Computed values

At the r²SCAN level, RhCsGeSeS3 [R-3] shows a calculated band gap of 1.47 eV.
According to r²SCAN, Zr2Sc2BaSb2S [I4/mmm] has a calculated band gap of 0.00 eV.
At the r²SCAN+U level, Mn5O8 [R-3m] shows a ρ of 4.81 g/cm3. Experiment gives Mn5O8 (phase not stated) a density of 4.85 g/cm³ (293 K).
At the GGA-PBEsol level, Ti4V20W11Ag5 [P4/mmm] shows an E_f of -0.04 eV atom⁻¹.
At the r²SCAN level, Li2SiSe2S [Cmc21] shows a V/N of 21.8 Å3/atom.
At the r²SCAN level, In2Hf2N [P-3m1] shows an E_f of -0.80 eV atom⁻¹.
At the r²SCANh level, AcCu7In6O14 [R-3] shows a V/N of 14.3 Å3/atom.
According to r²SCAN, Sr2KNClF [P3m1] has an E_f of -2.09 eV atom⁻¹.
At the HSE level, Al4Ga2O9 [P3c1] shows a calculated direct gap E_g^dir of 6.61 eV, a calculated E_gap with SO coupling of 6.54 eV, a ρ of 4.90 g/cm3 and a formation energy with respect to competing phases of 17 meV atom⁻¹.
According to r²SCAN, the (101) facet of La3Si [Cmcm] has a surface energy per unit area of 0.76 J/m2.
According to r²SCAN+rVV10, caesium tellurate [Pnma] has a shear modulus of 10 GPa and a modulus of elasticity of 27 GPa.
According to r²SCAN+U, TiV4O12 [P213] has a ρ of 2.73 g/cm3 and a formation energy with respect to competing phases of 37 meV atom⁻¹.
At the r²SCAN level, Pb3RhNi [Pnma] shows an E_f of 0.01 eV atom⁻¹.
At the r²SCAN level, AlNi8Co12Mg2B6 [F-43m] shows a net magnetic moment μ of 0.63 Bohr magnetons per atom.
According to r²SCAN, La2Re2O [Fd-3m] has a net magnetic moment μ of 0.00 Bohr magnetons per atom.
According to r²SCAN, Pt3Ni5Fe4 [Pmmm] has a ρ of 12.30 g/cm3, a formation energy with respect to competing phases of 11 meV atom⁻¹, a cohesive energy per atom of 5.15 eV atom⁻¹ and a N(E_F) of 0.77 per eV per atom.
According to r²SCAN, Mo2Pt [P21/m] (no spin) has an E_f of -0.18 eV atom⁻¹.
At the r²SCAN level, Ga2PtIrLi4 [R3m] shows a net magnetic moment μ of 0.00 Bohr magnetons per atom.
According to r²SCAN, Nb3TiO4 [Pm-3n] has a ρ of 6.67 g/cm3, a formation energy with respect to competing phases of 6 meV atom⁻¹, a cohesive energy per atom of 6.79 eV atom⁻¹ and a N(E_F) of 0.30 per eV per atom.
According to r²SCAN, VCoSi [Pnma] has a ρ of 6.41 g/cm3, a formation energy with respect to competing phases of -32 meV atom⁻¹ and a cohesive energy per atom of 5.24 eV atom⁻¹.
At the RPBE level, the (102) facet of CuAg2SbSe4 [I-42m] (remark: relaxed again to a volume 10% larger than its try's) shows a ΔE_H (RPBE) of -0.27 eV, an adsorption energy of CO calculated with the RPBE functional of -0.52 eV and a RPBE adsorption energy of H relative to that of CO of 0.25 eV.
At the r²SCAN level, Ag2Eu2Ca [Cmmm] shows an E_f of -0.23 eV atom⁻¹.
According to r²SCAN, from the Fermi surface, LaSc2O4 [Cmcm] has a mean plasma frequency of 2.87 eV.
According to DD-r²SCANH with spin-orbit coupling, Ga2Si2O7 [C2/m] has a bandgap difference (lowest direct − fundamental, DD-r2SCANH) of 0.00 eV.